{"formula": "Y3Sc3In2N8", "sg": "No. 10", "xc": "LDA", "theoretical Eg [eV]": 0.70}